Simulation summary

Formula	System	Theory	Remark	Result
Si(100)(2×1)-Cl, one Cl atop each dimer atom	etch step (*Si)2(*SiCl)SiCl + HCl(g) → (*Si)(*SiCl)SiCl2 + *SiH (HCl breaking the Si-Si back bond), surface unit cell of 1.18 nm²	ωB97M-V//r2SCAN+rVV10	not checked against measurements	E_ads before reaction (negative = bound) -0.16 eV; ΔE_rxn (separated reactants → product) 0.03 eV
reaction Ta((CH3)3CNH)(NH)* + H* → Ta(NH)* + (CH3)3CNH2* on N-terminated ε-TaN(10-11)	-	r2SCAN+rVV10//rev-vdW-DF2	this method puts whole depositions too far uphill	energy of reaction with all species adsorbed separately 1.18 eV
pristine (010) facet of Pnma NiSi (smallest lattice constant b)	surface Ni atom (bonded to 5 Si, and to Ni of the adsorbate; 0.1 Å below the adsorbate-free surface's top heavy atom) beside reacted Ni(CO)4 (split into C3NiO3 (on Ni and Si) and CO (on Ni)), surface coverage 0.89 nm⁻²	RPBE ΔSCF on r2SCAN+rVV10 geometries	its lab check passed, but had no case like this; the thin slab distorts; the surface is metastable, as it has a lower form; its calibration, in a metal, may not carry over; other products may be lower	Ni 2p3/2 binding energy (referenced to the Fermi level, calibrated to one measured line) 852.97 eV
amorphous MoO3, OH coverage 4.1 nm⁻² (native MoOx model)	bis(tert-butylimido)bis(dimethylamido)molybdenum adsorbed, 1.46 nm² surface unit cell	r2SCAN+rVV10	an electron probably moves on adsorption; one patch of a glass that a learned potential made; the adsorbed molecule is an ion	shortest distance from the molecule's Mo to the surface's O 2.93 Å; max. Δd/d_0 of the molecule's Mo-N bonds on adsorption 7 %; Q_Bader(adsorbate) 0.98 e
bixbyite In2O3	defect pair of C on the O site and Ga on the In site, defect charge +2, In site with CN = 6, host d(In–O) = 2.13–2.23 Å	r2SCAN	-	average net Bader charge of 3 oxygen atoms at a distance of 2.2 Å from the defect centre -1.29 e; Bader charge of one O atom 2.3 Å from the defect center -1.30 e; Bader charge of one O atom 2.9 Å from the defect center -1.29 e; Bader charge of one In atom 3.0 Å from the defect center 1.58 e; Bader charge of one In atom 3.1 Å from the defect center 1.75 e; Bader charge of one In atom 3.3 Å from the defect center 1.64 e
Cl-terminated rutile TiO2(110) with terminal and bridging chlorine coverages of 2.6 and 2.6 nm⁻², respectively	etch step *TiCl2 + HCl(g) → *TiCl2-Cl + H (on 1 O) (HCl splitting its H-Cl bond), reactant geometry around one Ti of the site: r(Ti-O) = 1.83, 1.84, 1.96, 2.01 Å, r(Ti-Cl) = 2.47, 2.50 Å, in-plane cell area 1.15 nm²	HSE06-D3(BJ)//r2SCAN+rVV10	not checked against measurements; a higher saddle may lie on the way; includes the strain of a crowded layer; sensitive to the slab's thickness; the saddle covers only a later part of the step	activation energy from the adsorbed state 1.36 eV; transition-state energy relative to the separated reactants 0.67 eV; max_(i<j) (E_j − E_i) along the reaction path 1.36 eV
V_N near the SiO2/GaN interface on the polar faces of GaN	3.9 Å deep in GaN from interface 1, the Ga-polar (0001) face of GaN in contact with SiO2, 4-fold Ga coordinated	HSE06	one site in one model; this method missed its lab check	isotropic HFCC (69Ga) of the atom with the largest spin population, charge state +2 93.4 MHz
a-In-Ga-O (cation ratio In:Ga = 1:1)	defect-free	HSE06 on r2SCAN geometries	such values missed their lab check; a learned potential made the glass	mean size of the quadrupole coupling C_Q of ⁷¹Ga (highest of 4 quenched samples) 18.2 MHz; scatter (1σ) of the mean size of the quadrupole coupling C_Q of ⁷¹Ga (over 4 quenched samples) 1.0 MHz